- amorphous HfO2 with 6.7 OH per nm², reaction FC6H4NH2* → FC6H4NH2 at a full inhibitor layer of FC6H4NH2 (bound by FC6H4NH2 + OH* → C6H5NF* + H2O; 3.3 per nm²), 1.19 nm² cell: r2SCAN+rVV10 (remark: this method missed its lab check on layers' densities and losses; one patch of a glass that a learned potential made) reaction energy to the adsorbed products -0.03 eV, ΔE_r (gaseous product desorbed) 1.27 eV, ΔE_des (gaseous product) 1.31 eV